| crystal | system | method | remark | stable charge state across the GaN band gap [e] |
|---|---|---|---|---|
| Ga3-coordinated O that takes the place of an N dangling-bond atom near the interface of Si3N4 deposited on polar-face GaN | at a depth of 1.1 Å in GaN, measured from interface 2 between its N face (000-1) and Si3N4 | DFT (r2SCAN) | one site in one model; shallow levels aren't counted | 0.00 |
| a Ga dangling bond (backed by three N) with added SH near the interface of SiO2 on the polar faces of GaN | 0.6 Å into the GaN from interface 1, the Ga face, (0001), of GaN against SiO2 | TASK | one site in one model; shallow levels aren't counted; a lower structure may be missing; the passivant also bonds to other atoms; a nearby site is lower; a lower state of another sort isn't counted; its depth differs with its charge | 0.00 |